Simulation summary

LiLu4Ge4 (space group Pnma), (121) surface by r2SCAN => work function Φ 2.83 eV
Pd6MnMg2(110) (space group P42/mnm, No. 136) by r2SCAN => work function Φ 4.44 eV
LiCu6 (space group R-3), (0001) surface by r2SCAN => work function Φ 4.36 eV
Al5Mo(10-14) (space group R-3c, No. 167) by r2SCAN => work function Φ 4.42 eV